Calculated properties

Q: What does DFT (r2SCAN) give for trigonal KGaSiO4 in P31c?
A: The density ρ is 3.23 g/cm³, the E_hull (compound itself excluded from the hull) is -38 meV per atom and the atomisation energy per atom is 5.37 eV atom⁻¹.

Q: What does DFT (r2SCAN) give for MoSiC2 in R3m?
A: The net magnetic moment μ is 0.00 μB/atom.

Task: estimate the r²SCAN+rVV10 result for Cr2Se3S in Pm.
Answer: ΔE_f -0.69 eV atom⁻¹

Task: estimate the r²SCAN+rVV10 result for monoclinic Mg3SbP in P2_1/m.
Answer: net magnetic moment μ 0.00 μB/atom